Simulation summary

Task: estimate the PBEsol on HSE06 geometries result for P_Si–Be_Si in 4H-SiC (P63mc) (4H polytype, charge 0, spin 1/2, on the hexagonal site of Si and the quasi-cubic site of Si, about C1 symmetry, nucleus: Si with 4 C at 1.86 to 1.90 Å, 1.86 Å from the atom with the most spin, the highest in isotropic coupling's size of 3 such) (remark: the isotropic part lacks core polarization).
Answer: isotropic part of the ²⁹Si hyperfine tensor 18.1 MHz and axial component b of the ²⁹Si hyperfine tensor (A∥ = a + 2b) -0.99 MHz

Task: estimate the r2SCAN on HSE06 geometries result for Al_Si–Al_Si in sinoite (Si2N2O) (charge 0, spin 1, about C1 symmetry, nucleus: Si with 1 O at 1.61 Å and 3 N at 1.71 to 1.73 Å, 1.73 Å from the atom with the most spin) (remark: the isotropic part lacks core polarization).
Answer: isotropic part of the ²⁹Si hyperfine tensor 14.2 MHz and axial component b of the ²⁹Si hyperfine tensor (A∥ = a + 2b) -0.21 MHz

Q: What does PBEsol on HSE06 geometries give for Tc on Si's site in beta-Si3N4 (P63/m) (charge 0, spin 1/2, about Cs symmetry, nucleus: Si with 4 N at 1.71 to 1.75 Å, 3.27 Å from the atom with the most spin, mean of 2 alike) (remark: the isotropic part lacks core polarization)?
A: The isotropic part of the ²⁹Si hyperfine tensor is -27.9 MHz and the axial component b of the ²⁹Si hyperfine tensor (A∥ = a + 2b) is -1.78 MHz.

Task: estimate the PBEsol on HSE06 geometries result for S_Si–Bi_Si in diamond cubic Si (charge 0, spin 1/2, about Cs symmetry, nucleus: Si with 4 Si at 2.35 to 2.37 Å, 3.73 Å from the atom with the most spin, mean of 2 alike) (remark: probably depends on the cell's size; the isotropic part lacks core polarization).
Answer: isotropic part of the ²⁹Si hyperfine tensor -15.3 MHz and axial component b of the ²⁹Si hyperfine tensor (A∥ = a + 2b) -0.73 MHz

Q: What does r2SCAN on HSE06 geometries give for P_Si–P_Si in zircon-type HfSiO4 (charge +1, spin 1/2, about C1 symmetry, nucleus: Si with 4 O at 1.62 to 1.63 Å, 5.51 Å from the atom with the most spin) (remark: this charge is never the stable one; the isotropic part lacks core polarization)?
A: The isotropic part of the ²⁹Si hyperfine tensor is -1.92 MHz and the axial component b of the ²⁹Si hyperfine tensor (A∥ = a + 2b) is -0.21 MHz.

Task: estimate the DD-PBE0 on HSE06 geometries result for Bi on Si's site in α-quartz SiO2 (P3221) (charge 0, spin 1/2, about C1 symmetry, nucleus: Si with 4 O at 1.60 to 1.62 Å, 4.27 Å from the atom with the most spin) (remark: the isotropic part lacks core polarization).
Answer: isotropic part of the ²⁹Si hyperfine tensor -11.5 MHz and axial component b of the ²⁹Si hyperfine tensor (A∥ = a + 2b) -1.34 MHz